DFT results

We ran N12 on a phosphorus dopant on a sulfur site (next to 3 Bi) in Ge2Bi2S2Te3 (space group No. 160) (on 1 of 8 sublattice sites) (remark: doubtful) and found that its total magnetic moment per cell is 0.005 μB and its maximum spin magnetic moment on a single atom is 0.001 μB.

We ran r²SCAN+rVV10 on a niobium dopant on a bismuth site in Ba2BiTaO6 (space group No. 148) (on 1 of 4 sublattice sites) and found that its total magnetic moment per cell is 2 μB and its maximum spin magnetic moment on a single atom is 1.099 μB.

When a cadmium dopant on a sodium site (site 1 of 2) in weberite-type Na2NiGaF7 (on 1 of 8 sublattice sites) is calculated with r²SCAN (remark: not the ground state), the total magnetic moment per cell is 9 μB and the maximum spin magnetic moment on a single atom is 1.761 μB.

When Si substituting for P in CuP2O4H4 (space group P21/c) (25% Si) is calculated with PBEsol+U+SOC, the total magnetic moment per cell is 0.998 μB, the maximum spin magnetic moment on a single atom is 0.697 μB and the largest absolute orbital contribution to an atom's magnetic moment is 0.116 μB.

We ran r²SCAN+rVV10 on a bismuth dopant on a molybdenum site (site 4 of 4) in ordered MoS1.5Te0.5 (space group No. 25) (on 1 of 8 sublattice sites) (remark: doubtful) and found that its total magnetic moment per cell is 0.371 μB and its maximum spin magnetic moment on a single atom is 0.100 μB.

When a bismuth dopant on a selenium site in ordered MgSe0.25Te0.75 (space group No. 160) (on 1 of 4 sublattice sites) is calculated with PBEsol, the total magnetic moment per cell is 1.001 μB and the maximum spin magnetic moment on a single atom is 0.290 μB.

When the neutral sodium vacancy (6-fold site) in Na2CaP2O7 (space group No. 2) (periodic cell with 48 atoms) is calculated with PBEsol, the total magnetic moment per cell is 1 μB and the maximum spin magnetic moment on a single atom is 0.093 μB.

We ran PBEsol on an iron dopant on a platinum site in CsHPtF6 (space group No. 5) (on 1 of 4 sublattice sites) and found that its total magnetic moment per cell is 4 μB and its maximum spin magnetic moment on a single atom is 2.999 μB.

When a sulfur dopant on an oxygen site (site 3 of 3) in BaMnO3 (space group No. 160) (on 1 of 18 sublattice sites) is calculated with AK13, the total magnetic moment per cell is 5.998 μB and the maximum spin magnetic moment on a single atom is 2.950 μB.

We ran rVV10 on a lead dopant on a chromium site in CrGaSe3 (space group No. 9) (on 1 of 6 sublattice sites) and found that its total magnetic moment per cell is 14 μB and its maximum spin magnetic moment on a single atom is 2.927 μB.

We ran PBEsol+D3(BJ) on a neutral copper interstitial in BeCdZn2S4 (space group No. 160) (periodic cell with 32 atoms) (remark: doubtful) and found that its total magnetic moment per cell is 0.024 μB and its maximum spin magnetic moment on a single atom is 0.002 μB.

When Ge substituting for P (site 1 of 3) in Ga2Al3P5 (space group I-4m2) (1 in 25) is calculated with PBEsol+D3(BJ) (remark: doubtful), the total magnetic moment per cell is 0.081 μB and the maximum spin magnetic moment on a single atom is 0.007 μB.

We ran r²SCAN+rVV10 on the neutral germanium vacancy in Co3GaGe2 (space group No. 191) (periodic cell with 36 atoms) (remark: doubtful) and found that its total magnetic moment per cell is 8.723 μB.

When a phosphorus dopant on an oxygen site (next to 2 Ca and 3 In) in CaIn2O4 (space group No. 63) (on 1 of 16 sublattice sites) is calculated with r²SCAN+D3(BJ)-ATM, the total magnetic moment per cell is 1 μB and the maximum spin magnetic moment on a single atom is 0.405 μB.

When a manganese dopant on a copper site in Cu2CdGeS3Te (space group No. 8) (on 1 of 8 sublattice sites) is calculated with r²SCAN+rVV10 (remark: doubtful: the moment doesn't fit the electron count, so bands are partly filled on this k-mesh), the total magnetic moment per cell is 4.201 μB and the maximum spin magnetic moment on a single atom is 4.179 μB.

We ran r²SCAN on a sulfur dopant on a nitrogen site in HgCoC4N4Se4 (space group No. 1) (on 1 of 8 sublattice sites) and found that its total magnetic moment per cell is 5 μB and its maximum spin magnetic moment on a single atom is 2.477 μB.

When Al substituting for Pb in Sr2CaPbS4 (space group P2/m) (16.7% Al) is calculated with r²SCAN+rVV10, the total magnetic moment per cell is 1 μB and the maximum spin magnetic moment on a single atom is 0.440 μB.

We ran r²SCAN+D3(BJ)-ATM on a sulfur dopant on a bromine site in PdSe6Br2 (space group No. 2) (on 1 of 6 sublattice sites) and found that its total magnetic moment per cell is 1 μB and its maximum spin magnetic moment on a single atom is 0.283 μB.

We ran HSE06+D3(BJ) on Ge substituting for Bi in HBiSe2O6 (space group Cmc21) (1 in 4) (remark: doubtful) and found that its total magnetic moment per cell is 0.000 μB and its maximum spin magnetic moment on a single atom is 0.000 μB.

When a carbon dopant on a nitrogen site in InGaAl2N4 (space group No. 112) (on 1 of 16 sublattice sites) is calculated with PBEsol+SOC (remark: doubtful), the total magnetic moment per cell is 0.332 μB, the maximum spin magnetic moment on a single atom is 0.081 μB and the largest absolute orbital contribution to an atom's magnetic moment is 0.000 μB.

We ran r²SCAN+rVV10 on neutral antisite tin on the sulfur sublattice (site 5 of 8) in Ti2SnPtS8 (space group No. 156) (periodic cell with 36 atoms) and found that its total magnetic moment per cell is 0.001 μB and its maximum spin magnetic moment on a single atom is 0.000 μB.

When P substituting for Te in K2Li2SeTe (space group P4mm) (1 in 4) is calculated with PBEsol, the total magnetic moment per cell is 1 μB and the maximum spin magnetic moment on a single atom is 0.429 μB.

When a selenium dopant on an oxygen site (6-fold site) in KNaGdTaO5 (space group No. 129) (on 1 of 20 sublattice sites) is calculated with r²SCAN, the total magnetic moment per cell is 28 μB and the maximum spin magnetic moment on a single atom is 6.746 μB.

We ran r²SCAN on the neutral arsenic vacancy (site 3 of 6) in InGaAl4As6 (space group No. 156) (periodic cell with 48 atoms) (remark: doubtful: the moment doesn't fit the electron count, so bands are partly filled on this k-mesh) and found that its total magnetic moment per cell is 0.778 μB and its maximum spin magnetic moment on a single atom is 0.085 μB.

We ran AM05 on a phosphorus dopant on an oxygen site (site 1 of 4) in La2TaNbO8 (space group No. 3) (12.5% P substitution) and found that its total magnetic moment per cell is 1 μB and its maximum spin magnetic moment on a single atom is 0.345 μB.

We ran LDA on a rhodium dopant on a tungsten site in 2H-WS2 (on 1 of 8 sublattice sites) (remark: doubtful: the moment doesn't fit the electron count, so bands are partly filled on this k-mesh) and found that its total magnetic moment per cell is 0.734 μB and its maximum spin magnetic moment on a single atom is 0.210 μB.

We ran r²SCAN+rVV10 on the neutral lithium vacancy in Li2MnF5 (space group No. 15) (periodic cell with 32 atoms) and found that its total magnetic moment per cell is 1 μB and its maximum spin magnetic moment on a single atom is 3.391 μB.

We ran r²SCAN+rVV10 on a lithium dopant on a zirconium site in cubic BaZrO3 (on 1 of 8 sublattice sites) (remark: doubtful: the moment doesn't fit the electron count, so bands are partly filled on this k-mesh) and found that its total magnetic moment per cell is 2.708 μB and its maximum spin magnetic moment on a single atom is 0.373 μB.

We ran N12 on an arsenic dopant on a sulfur site (next to 1 Cr, 2 Ga and 1 Mg) in MgCrGaS4 (space group No. 74) (on 1 of 16 sublattice sites) (remark: doubtful: the moment doesn't fit the electron count, so bands are partly filled on this k-mesh) and found that its total magnetic moment per cell is 11.65 μB and its maximum spin magnetic moment on a single atom is 2.787 μB.

When the neutral strontium vacancy in BaSr2CrF8 (space group No. 2) (periodic cell with 36 atoms) is calculated with PBEsol+SOC, the total magnetic moment per cell is 9.996 μB, the maximum spin magnetic moment on a single atom is 3.640 μB and the largest absolute orbital contribution to an atom's magnetic moment is 0.040 μB.

When Bi substituting for S (site 1 of 2) in Cu2CdSiS3Te (space group Cm) (1 in 12) is calculated with r²SCAN+D4, the total magnetic moment per cell is 0.996 μB and the maximum spin magnetic moment on a single atom is 0.192 μB.

We ran PBEsol+U on a manganese dopant on a lithium site in LiNiSO4F (space group No. 2) (on 1 of 4 sublattice sites) (remark: doubtful: the moment doesn't fit the electron count, so bands are partly filled on this k-mesh) and found that its total magnetic moment per cell is 5.067 μB and its maximum spin magnetic moment on a single atom is 4.716 μB.